DFT results

Pb2(C2O4)Cl2 (C2/m), electrons / r2SCAN + SOC / S (900 K, doping 1e+18 cm⁻³): -785 μV K⁻¹ / S (900 K, doping 1e+19 cm⁻³): -587 μV K⁻¹ / S (900 K, doping 1e+20 cm⁻³): -388 μV K⁻¹ / S (900 K, doping 1e+21 cm⁻³): -188 μV K⁻¹